Q: What does DFT-PBE give for FeB-type zirconium monosilicide(100) surface (6.9 Å thick)?
A: The theoretical band-gap energy is 0.00 eV.
Experiment gives bulk ZrSi (B27, Pnma) a band gap of 0 eV (metallic, no gap).

Task: estimate the DFT-HSE06 result for a two-dimensional crystal of BiSbI₅Br.
Answer: theoretical band-gap energy 2.95 eV

Task: estimate the HSE06@PBE result for HfSiC₂ (space group No. 160).
Answer: theoretical band-gap energy 2.07 eV

Q: What does revPBE+D3(BJ) give for Au6AsPS6 (space group R3)?
A: The theoretical band-gap energy is 1.49 eV.

Task: estimate the DFT-PBE result for a (100) film of PdPtS2 (about 9 Å thick ({101} on the underlying tetragonal axes), with Te for the outermost S).
Answer: theoretical band-gap energy 0.00 eV

Q: What does WC give for GeSi₂C₂Sn (space group No. 119)?
A: The theoretical band-gap energy is 0.00 eV.

Q: What does r2SCAN+rVV10 give for Al₂RhCo(110) surface (space group No. 123) (10.4 Å thick)?
A: The theoretical band-gap energy is 0.00 eV.

Task: estimate the PBE0@PBE result for a two-dimensional crystal of ZnSnSe₂ (space group No. 160) (thickness of 2 layers).
Answer: theoretical band-gap energy 2.00 eV

Task: estimate the HSE06@PBE result for ZnCdMg₂O₄ (space group No. 156).
Answer: theoretical band-gap energy 2.36 eV

Task: estimate the HSEsol result for AuPS₄(100) surface (space group No. 82) (16.4 Å thick).
Answer: theoretical band-gap energy 0.86 eV

Q: What does rSCAN give for InBi₂SbTe₆ (space group No. 8) (remark: doubtful: the gap is so narrow that the bands may be crossed or inverted)?
A: The theoretical band-gap energy is 0.11 eV.

Q: What does DFT-PBE give for In₄NP₃(112̄0) surface (space group No. 160) (8.1 Å thick)?
A: The theoretical band-gap energy is 0.82 eV.

Task: estimate the DFT-PBE result for NbBiAg₂O₆ (space group No. 146).
Answer: theoretical band-gap energy 0.00 eV

Task: estimate the PW91 result for WHfO₄ (space group No. 4).
Answer: theoretical band-gap energy 0.00 eV

Task: estimate the DFT-PBE result for ZrGeSb(100) surface (space group No. 129) (3.8 Å thick).
Answer: theoretical band-gap energy 0.00 eV

Task: estimate the DFT-HSE06 result for cubic potassium zinc fluoride.
Answer: theoretical band-gap energy 6.25 eV